Calculations on RbNbMoO6 in P3 with DFT (r2SCAN) yield a nearest neighbours (Mo–O) of 1.81 Å, a nearest neighbours (Nb–O) of 1.87 Å and a nearest neighbours (Rb–O) of 2.89 Å. Calculations on C22H26F6N6O8PtS2 in P-1 with r2SCAN+rVV10 yield a nearest neighbours (O–S) of 1.45 Å and a nearest neighbours (N–Pt) of 1.99 Å. With DFT (r2SCAN), we obtain for Rb2HgZnF6 in Fm-3m a nearest neighbours (Zn–F) of 2.02 Å, a nearest neighbours (Hg–F) of 2.29 Å and a nearest neighbours (Rb–F) of 3.05 Å. With DFT (r2SCAN), we obtain for In3Pd4La2 in Cmce a nearest neighbours (Pd–In) of 2.72 Å and a nearest neighbours (La–Pd) of 2.93 Å. With DFT (r2SCAN), we obtain for PuCeK2O6 in Fm-3m a nearest neighbours (Pu–O) of 2.06 Å, a nearest neighbours (Ce–O) of 2.23 Å and a nearest neighbours (K–O) of 3.04 Å. With DFT (r2SCAN), we obtain for UAlSr2S6 in P21/c a nearest neighbours (Al–S) of 2.41 Å, a nearest neighbours (U–S) of 2.59 Å and a nearest neighbours (Sr–S) of 3.00 Å. Calculations on NbSbO4 in P-1 with DFT (r2SCAN) yield a nearest neighbours (Nb–O) of 1.79 Å and a nearest neighbours (Sb–O) of 2.00 Å. Calculations on Ba10N5ICl4 in R-3m with r2SCAN+rVV10 yield a nearest neighbours (Ba–N) of 2.78 Å, a nearest neighbours (Ba–Cl) of 3.31 Å and a nearest neighbours (Ba–I) of 3.61 Å. With DFT (r2SCAN), we obtain for Cu2Mg4Sr in P42/mnm a nearest neighbours (Mg–Cu) of 2.75 Å and a nearest neighbours (Sr–Cu) of 3.31 Å. With DFT (r2SCAN), we obtain for La12Ni6Au in Im-3 a nearest neighbours (Ni–Ni) of 2.58 Å, a nearest neighbours (La–Ni) of 2.74 Å and a nearest neighbours (La–Au) of 3.60 Å. With DFT (r2SCAN), we obtain for Sn6Au2PtNi in P21/c a nearest neighbours (Ni–Sn) of 2.55 Å, a nearest neighbours (Pt–Sn) of 2.69 Å and a nearest neighbours (Au–Sn) of 2.72 Å. Calculations on Co9MgSc2 in R-3m with DFT (r2SCAN) yield a nearest neighbours (Co–Co) of 2.40 Å, a nearest neighbours (Sc–Co) of 2.77 Å and a nearest neighbours (Mg–Co) of 2.81 Å. Calculations on Tl5Sn3Br12 in P-62m with r2SCAN+rVV10 yield a nearest neighbours (Sn–Br) of 2.89 Å and a nearest neighbours (Tl–Br) of 3.24 Å. With DFT (r2SCAN), we obtain for TiTaMnFe in P4mm a nearest neighbours (Ti–Mn) of 2.59 Å, a nearest neighbours (Ta–Mn) of 2.60 Å and a nearest neighbours (Ti–Fe) of 2.60 Å. Calculations on TlNaRb2Cl6 in P21/c with r2SCAN+rVV10 yield a nearest neighbours (Tl–Cl) of 2.59 Å, a nearest neighbours (Na–Cl) of 2.73 Å and a nearest neighbours (Rb–Cl) of 3.27 Å. Calculations on ordered Hf0.25Ti0.75Zn in P4/mmm with DFT (r2SCAN) yield a nearest neighbours (Ti–Zn) of 2.70 Å and a nearest neighbours (Hf–Zn) of 2.84 Å.